{"formula": "c-boron nitride", "case": "H-vacancy pair (H_i–V_N), charge +1, spin 1/2, about C3v symmetry, nucleus: B with 3 N at 1.49 to 1.51 Å, 1.98 Å from the atom with the most spin, mean of 3 alike", "xc": "r2SCAN on HSE06 geometries", "quadrupole coupling eQVzz/h of ¹¹B [MHz]": 2.76, "net spin on the atom (in its Voronoi cell) [electrons]": 0.159}
{"formula": "4H-carborundum", "sg": "P63mc, no. 186", "case": "Cl-B pair (Cl_C–B_Si), 4H polytype, charge +1, spin 1/2, on the hexagonal site of C and the quasi-cubic site of Si, about C1 symmetry, nucleus: B with 3 C at 1.64 to 1.65 Å, part of the defect, 3.96 Å from the atom with the most spin", "xc": "r2SCAN on HSE06 geometries", "quadrupole coupling eQVzz/h of ¹¹B [MHz]": 4.15, "net spin on the atom (in its Voronoi cell) [electrons]": 0.023}
{"formula": "MgO", "sg": "Fm-3m", "case": "B on Mg's site next to Na on Mg's site, charge +1, spin 1/2, about C1 symmetry, nucleus: B with 3 O at 1.38 to 1.41 Å and 3 Mg at 2.41 to 2.45 Å, part of the defect, 2.96 Å from the atom with the most spin", "xc": "HSE06 hybrid DFT", "quadrupole coupling eQVzz/h of ¹¹B [MHz]": 3.51, "field-gradient asymmetry η": 0.07, "net spin on the atom (in its Voronoi cell) [electrons]": -0.001}